1. CdGeTe4Tl2 [I-42m]: r²SCAN+rVV10 magnetic moment 0.00 μB per atom
2. magnesium ferrite [R-3m]: r²SCAN+U+rVV10 magnetic moment 0.00 μB per atom [measured: MgFe2O4 (spinel, Fd-3m): saturation moment per atom = 0.157 μB]
3. TaOCl2 [C2/m]: r²SCAN+rVV10 magnetic moment 0.00 μB per atom
4. Ge3LiP3 [P4/m]: r²SCAN+rVV10 magnetic moment 0.00 μB per atom
5. InMnO8P2 [C2/m]: r²SCAN+U magnetic moment 0.00 μB per atom
6. Mg16O32Si7Th [I-42m]: r²SCAN0 magnetic moment 0.00 μB per atom
7. MgSc2Te4 [R-3m]: r²SCAN+rVV10 magnetic moment 0.00 μB per atom
8. SrCaYBiO6 [P-1]: r2SCAN magnetic moment 0.00 μB per atom
9. Ba2NdSbO6 [R-3]: r2SCAN (remark: 4f moments left out) magnetic moment 0.00 μB per atom
10. Hf15N29Sc13 [R3m]: r²SCAN+rVV10 magnetic moment 0.00 μB per atom
11. Cu2I5V [Cm]: r2SCAN (remark: the magnetic order is undecided) magnetic moment 0.26 μB per atom
12. O3TaTl [Fd-3m]: PBEsol magnetic moment 0.00 μB per atom
13. NaV2O5 [Pnma]: r2SCAN magnetic moment 0.00 μB per atom
14. Fe2GaPt [F-43m]: r2SCAN magnetic moment 1.39 μB per atom
15. AgCa2O6Re [P21/c]: r2SCAN magnetic moment 0.00 μB per atom
16. O5PtRb2Te [Cmcm]: r2SCAN magnetic moment 0.00 μB per atom
17. Al3CuHf2 [P63/mmc]: r2SCAN magnetic moment 0.20 μB per atom
18. AgAlO4Si [P63]: HSE06 magnetic moment 0.00 μB per atom
19. AsCaGaO4Sr2Zn [P4/nmm]: r2SCAN magnetic moment 0.00 μB per atom
20. CoSc9Ga2Ta3Nb9O48 [P1]: r2SCAN (remark: the magnetic order is undecided) magnetic moment 0.06 μB per atom
21. Co2ILa2Si2 [P-4m2]: r2SCAN magnetic moment 0.00 μB per atom
22. FLa4NPbSn [Pmn21]: r2SCAN magnetic moment 0.00 μB per atom
23. AlCsRbS4Tl [C2/c]: r2SCAN magnetic moment 0.00 μB per atom
24. Al3BC3 [Imm2]: r2SCAN magnetic moment 0.00 μB per atom